Computed values

formula; system; functional; remark; total indium spin population [electrons]; total oxygen spin population [electrons]; total titanium spin population [electrons]
cubic indium oxide; (Ti_In–O_i) defect complex, q = 0, S = 1/2, 6-fold coordinated In site with a mean O–In distance of 2.19 Å, approximate C1 symmetry; hybrid DFT (HSE06); this charge is never the stable one; -0.01; 1.06; -0.05